compound & symmetry & system & theory & remark & result \\
\hline
ordered ZnSe$_{0.25}$S$_{0.75}$ & P-43m & interstitial As, an ordered alloy & r2SCAN with HSE06 band edges & a lower state may be missing; the guest may have taken a host atom's site; a further charge may be stable & highest stable charge state 3 e \\
ordered Ga$_{0.875}$Al$_{0.125}$As & F-43m & Cl on the As site, an ordered alloy, on the 16e site with 4 Ga neighbours at a mean 2.46 Å & r2SCAN with HSE06 band edges & a further charge may be stable & highest stable charge state 2 e; lowest stable defect charge state 0.00 e \\